We ran r2SCAN+rVV10 on Ag$_{2}$Sn (space group Cmcm) and found that its density of states N(E) averaged over approximately E$_{F}$ ± 0.2 eV is 0.275 states/eV per atom. We ran DD-r2SCANH on GeTe$_{2}$ (space group Fdd2) (-1.5% biaxial strain in the (001) plane) and found that its calculated min. direct gap is 1.438 eV. When B3 MgTe (+2.4% uniaxial strain along [001]) is calculated with PBEsol, the minimum optical phonon frequency ω$_{min}$ at the Γ point (imaginary modes negative) is 236.3 cm-1, the lattice thermal conductivity at room temperature, averaged over x, y and z is 11.37 W/mK, the lattice thermal conductivity perpendicular to the c axis at room temperature is 11.10 W/mK, the lattice thermal conductivity κ$_{L}$ along c at room temperature is 11.91 W/mK and the orientation-averaged phonon thermal conductivity at room temperature for isotopically pure material is 11.74 W/mK. We ran PBEsol on Zn$_{3}$S$_{2}$Se (space group Immm) and found that its density of states N(E) averaged over approximately E$_{F}$ ± 0.2 eV is 0.206 states/eV per atom. We ran r2SCAN on CaMg$_{2}$Y$_{3}$Te$_{3}$Se$_{3}$ (space group Cm) and found that its density of states N(E) averaged over approximately E$_{F}$ ± 0.4 eV is 0.423 states/eV per atom, its highest Γ-point phonon frequency of the simulation cell is 211.8 cm-1 and its ΔE$_{mix}$ vs. R3m CaYTeSe and R3m MgYTeSe is 6.213 meV/atom. We ran rev-vdW-DF2 on PtIn$_{4}$ (space group Pm-3m) and found that its ΔE$_{f}$ is -0.07 eV atom⁻¹. When B2 MnPd (+2.4% biaxial strain in the (001) plane, other dimensions held) is calculated with rev-vdW-DF2 (remark: not the ground state), the density of states N(E) averaged over approximately E$_{F}$ ± 0.2 eV is 0.566 states/eV per atom, the spin polarisation of the electronic states near the Fermi level is -51.18 % and the largest single-site spin moment (m$_{max}$) is 3.950 Bohr magnetons. Measurements on unstrained MnPd (P4/mmm) find an ordered moment of 4.4 μB (for Mn, neutron diffraction). When Ge$_{4}$AsP$_{3}$ (space group I4mm) (at 9 GPa) is calculated with HSE06, the calculated bandgap is 0.00 eV. We ran HSE06 on CoAl (space group P213) and found that its calculated bandgap is 0.46 eV. Experimentally, CoAl (Pm-3m) has a band gap of 0 eV (metallic, no gap). We ran MS-PBEl on W3Ru (space group Immm) and found that its calculated bandgap is 0.00 eV. We ran PBEsol on Zn$_{2}$SnSe$_{4}$ (space group I-42m) and found that its electron band mass is 0.11 m₀. We ran PBEsol on BaHfV$_{2}$O$_{8}$ (space group P-3m1) (remark: without LO-TO splitting) and found that its maximum zone-center phonon frequency (no LO-TO splitting) is 982 cm-1. When MnFe$_{3}$ (space group Pm-3m) is calculated with WC, the magnetic moment per atom is 2.68 Bohr magnetons per atom. When GaAl$_{4}$N$_{5}$ (space group Immm) (at 3 GPa) is calculated with PBEsol, the mean atomic volume is 8.4 A^3/atom. When BiVO$_{4}$ (space group C2) is calculated with r2SCAN, the ε(0) is 17.2. In experiments on BiVO4 (monoclinic scheelite), the static permittivity is 68 (ceramic, at microwave frequency). We ran PET-OMat-S (machine-learned potential) on Hf2ZrTi6CN2 (space group Cm) and found that its ΔE$_{f}$ is -0.84 eV atom⁻¹. We ran SOGGA11 on Ir$_{2}$PtCuAl$_{2}$ (space group C2) and found that its ΔE$_{f}$ is -0.53 eV atom⁻¹. We ran SevenNet-l3i5 (machine-learned potential) on PbMgBiH (space group P4/nmm) (on the lattice of BaMgBiH) (remark: without LO-TO splitting) and found that its maximum zone-center phonon frequency (no LO-TO splitting) is 339 cm-1. We ran PBEsol+DMFT on Ni$_{9}$Fe$_{2}$Sn (space group Immm) and found that its maximum long-time d-shell magnetic moment in the paramagnetic phase is 2.427 Bohr magnetons and its largest instantaneous d-shell magnetic moment is 2.689 Bohr magnetons. When VSTe (space group R-3m) is calculated with vdW-DF-cx (remark: doubtful), the magnetic moment per atom is 0.37 Bohr magnetons per atom. We ran PBEsol on MgCdSn$_{2}$O$_{6}$ (space group Pm) and found that its ε(0) is 9.5. We ran r2SCAN on tetragonal SrCuO$_{2}$ and found that its mean atomic volume is 13.2 A^3/atom. When In5Ga2P5As2 (space group R3m) (at 3 GPa) is calculated with HSE06, the minimum optical phonon frequency ω$_{min}$ at the Γ point (imaginary modes negative) is 31.05 cm-1. When MoAl (space group Pm-3m) is calculated with MS2, the mean atomic volume is 15.0 A^3/atom.